Simulation summary

Co substituted on the Sc site at the Al₃Sc (L1₂) Σ11 (113)[11̄0] symmetric tilt boundary, 0.9 solute atoms per nm² by RPBE (remark: not checked against measurements) => segregation energy from the same sort of site in bulk Al3Sc (negative if bound) (most stable site) -0.87 eV